Calculated properties

DFT-LDA gives Hf₃ZrO₄S₂Te₂ [#1] a mean separation ⟨d⟩ between hafnium and its 3 closest neighbors of 2.083 Å.